Simulation summary

corundum (aluminum(III) oxide), Ag at an interstitial site (Ag_{i}), charge +2, spin 1/2, about Ci symmetry
functional: r2SCAN on HSE06 geometries
net spin on all the Ag atoms: 0.43 electrons
net spin on all the Al atoms: -0.01 electrons
net spin on all the O atoms: 0.58 electrons

alpha-germanium, Ag on a lattice site (Ag_{Ge}), at the measured lattice, charge -2, spin 1/2, about Cs symmetry
functional: DD-PBE0 on HSE06 geometries
remark: probably depends on the cell's size; sensitive to the k-mesh
net spin on all the Ag atoms: 0.12 electrons
net spin on all the Ge atoms: 0.88 electrons

bixbyite diindium trioxide, Ag atom occupying an In lattice site (Ag_{In}), charge +1, spin 1/2, on the In site with 6 O at a mean 2.18 Å, about Ci symmetry
functional: HSE06
net spin on all the Ag atoms: 0.29 electrons
net spin on all the In atoms: -0.01 electrons
net spin on all the O atoms: 0.72 electrons